r²SCAN run on trigonal Mo4Ti3Na3Si4N16 (space group #164) finished: crystallographic density Dx = 4.88 g/cm^3, cohesive energy of the solid = 5.58 eV/atom, D(EF) = 0.17 per eV per atom
r2SCAN+rVV10 run on orthorhombic MnBiSbS4 (space group #36) finished: E_form = -0.6 eV/atom